According to rev-vdW-DF2, TaHf$_{2}$S$_{2}$Se$_{4}$ [P3m1] has a formation energy per atom of -1.26 eV per atom.